DFT results

Task: estimate the r²SCAN result for an O atom (bonded to 3 In and 1 Zn; 3.98 Å from the defect) at an O vacancy (charge 0; the missing O was bonded to 2 In and 2 Zn; nearest metals Zn at 1.6 Å, In at 2.0 Å, Zn at 2.1 Å, In at 2.3 Å and Zn at 3.4 Å) in non-crystalline In-Zn oxide of metal composition In:Zn = 1:1 (remark: not checked against measurements; a learned potential made the glass; it may ionize in a larger cell; with the core hole its sign may differ).
Answer: O 1s binding energy shift without final-state effects, relative to the O average in the defect-free film 0.04 eV and ΔEB(O 1s, initial state) with respect to the same site in the defect-free cell 0.05 eV

Q: What does r²SCAN give for an O atom (bonded to 1 In, 1 Ga and 1 Zn; 2.84 Å from the defect) at an O vacancy holding two H (charge +2; as one H on metal and a hydroxyl; the missing O was bonded to 1 Ga and 3 Zn; nearest metals Ga at 1.8 Å, Zn at 2.1 Å, Zn at 2.3 Å, Zn at 2.8 Å and Zn at 3.3 Å) in a-InGaZnO (In:Ga:Zn = 1:3:6) (remark: not checked against measurements; a learned potential made the glass; the structure isn't a minimum in HSE06; without the cell's charged background, about 0.2 eV higher per unit of positive charge; with the core hole its sign may differ)?
A: The O 1s binding energy shift without final-state effects, relative to the O average in the defect-free film is 0.22 eV and the ΔEB(O 1s, initial state) with respect to the same site in the defect-free cell is 0.00 eV.